Compound; Space group; Method; Result
As3 S1 Sc4; Cmmm; r2SCAN meta-GGA; "λ⟨ω²⟩ (r2SCAN, with any SOC correction) 135 meV²; Allen-Dynes logarithmic average frequency ωln (r2SCAN, any SOC correction included) 24.9 meV"
Ge1 S3 Sc4; I4/mmm; r2SCAN meta-GGA; "λ⟨ω²⟩ (r2SCAN, with any SOC correction) 219 meV²; Allen-Dynes logarithmic average frequency ωln (r2SCAN, any SOC correction included) 23.2 meV"
Cu1 Si1 Ti1; Pnma; r2SCAN meta-GGA; "λ⟨ω²⟩ (r2SCAN, with any SOC correction) 218 meV²; Allen-Dynes logarithmic average frequency ωln (r2SCAN, any SOC correction included) 23.7 meV"
N4 Y5 Zr1; C2/m; r2SCAN meta-GGA; "λ⟨ω²⟩ (r2SCAN, with any SOC correction) 384 meV²; Allen-Dynes logarithmic average frequency ωln (r2SCAN, any SOC correction included) 27.6 meV"
Ge2 Ni1 Pd1; P2₁/m; r2SCAN meta-GGA; "λ⟨ω²⟩ (r2SCAN, with any SOC correction) 113 meV²; Allen-Dynes logarithmic average frequency ωln (r2SCAN, any SOC correction included) 15.0 meV"
Zr2CS MAX phase; P63/mmc; r2SCAN meta-GGA; "λ⟨ω²⟩ (r2SCAN, with any SOC correction) 241 meV²; Allen-Dynes logarithmic average frequency ωln (r2SCAN, any SOC correction included) 30.5 meV; depairing current density Jd of the defect-free crystal 0.00 MA/cm²"
Rh1 Zr1; Cmcm; r2SCAN meta-GGA; "λ⟨ω²⟩ (r2SCAN, with any SOC correction) 59 meV²; Allen–Dynes logarithmic average frequency 12.3 meV"
B1 Si2 Ti6; P6̄2m; r2SCAN meta-GGA; "λ⟨ω²⟩ (r2SCAN, with any SOC correction) 224 meV²; Allen-Dynes logarithmic average frequency ωln (r2SCAN, any SOC correction included) 28.6 meV; depairing current density Jd of the defect-free crystal 0.00 MA/cm²"
Hf2CN; R-3m; Eliashberg theory (on r2SCAN's linear response, with PBEsol's spin-orbit correction); "λ⟨ω²⟩ (r2SCAN, with any SOC correction) 1012 meV²; Allen-Dynes logarithmic average frequency ωln (r2SCAN, any SOC correction included) 32.4 meV"
K1 Nb2 O6 Sr1; P4/mmm; r2SCAN meta-GGA; "λ⟨ω²⟩ (r2SCAN, with any SOC correction) 485 meV²; Allen-Dynes logarithmic average frequency ωln (r2SCAN, any SOC correction included) 40.3 meV"
As1 Au3 Sr2; Fmmm; Eliashberg theory (on r2SCAN's linear response, with PBEsol's spin-orbit correction); "λ⟨ω²⟩ (r2SCAN, with any SOC correction) 73 meV²; Allen–Dynes logarithmic average frequency 9.7 meV"
Ca1 In1; I4/mmm; r2SCAN meta-GGA; "λ⟨ω²⟩ (r2SCAN, with any SOC correction) 56 meV²; Allen-Dynes logarithmic average frequency ωln (r2SCAN, any SOC correction included) 10.4 meV; depairing current density Jd of the defect-free crystal 0.00 MA/cm²"
Sc3GaN; Pm-3m; r2SCAN meta-GGA; "λ⟨ω²⟩ (r2SCAN, with any SOC correction) 231 meV²; Allen-Dynes logarithmic average frequency ωln (r2SCAN, any SOC correction included) 29.2 meV"
Tc3 Ti2; I4/mmm; r2SCAN meta-GGA; "λ⟨ω²⟩ (r2SCAN, with any SOC correction) 134 meV²; Allen-Dynes logarithmic average frequency ωln (r2SCAN, any SOC correction included) 23.3 meV"
hexagonal ScRuSi; -; r2SCAN meta-GGA; "λ⟨ω²⟩ (r2SCAN, with any SOC correction) 295 meV²; Allen-Dynes logarithmic average frequency ωln (r2SCAN, any SOC correction included) 26.1 meV"
Ge1 S2 Sc3; Immm; r2SCAN meta-GGA; "λ⟨ω²⟩ (r2SCAN, with any SOC correction) 182 meV²; Allen-Dynes logarithmic average frequency ωln (r2SCAN, any SOC correction included) 25.4 meV"
C49 titanium disilicide; Cmcm; r2SCAN meta-GGA; "λ⟨ω²⟩ (r2SCAN, with any SOC correction) 268 meV²; Allen-Dynes logarithmic average frequency ωln (r2SCAN, any SOC correction included) 32.2 meV"
Sc2InS; R-3m; r2SCAN meta-GGA; "λ⟨ω²⟩ (r2SCAN, with any SOC correction) 147 meV²; Allen-Dynes logarithmic average frequency ωln (r2SCAN, any SOC correction included) 14.4 meV"
Co1 Ga5 Tb1; P4/mmm; r2SCAN meta-GGA; "λ⟨ω²⟩ (r2SCAN, with any SOC correction) 89 meV²; Allen-Dynes logarithmic average frequency ωln (r2SCAN, any SOC correction included) 15.0 meV"
C2 Hf3 Zr1; R3̄m; Eliashberg theory (on r2SCAN's linear response, with PBEsol's spin-orbit correction); "λ⟨ω²⟩ (r2SCAN, with any SOC correction) 404 meV²; Allen–Dynes logarithmic average frequency 18.7 meV"
Ca1 Ga1 Zn1; Imm2; r2SCAN meta-GGA; "λ⟨ω²⟩ (r2SCAN, with any SOC correction) 86 meV²; Allen–Dynes logarithmic average frequency 13.6 meV"
As2 Se1 Y3; Immm; r2SCAN meta-GGA; "λ⟨ω²⟩ (r2SCAN, with any SOC correction) 86 meV²; Allen–Dynes logarithmic average frequency 18.6 meV"
Ge1 P1 Ru2; P2₁/c; r2SCAN meta-GGA; "λ⟨ω²⟩ (r2SCAN, with any SOC correction) 151 meV²; Allen-Dynes logarithmic average frequency ωln (r2SCAN, any SOC correction included) 18.6 meV"
Ag1 N4 Sr8; R3̄m; r2SCAN meta-GGA; "λ⟨ω²⟩ (r2SCAN, with any SOC correction) 55 meV²; Allen-Dynes logarithmic average frequency ωln (r2SCAN, any SOC correction included) 14.0 meV"